{"compound": "Si: silicon with 1 B added and 3 Si removed, structure 7c3955", "method": "PBEsol", "energy from the start [eV]": -1.64}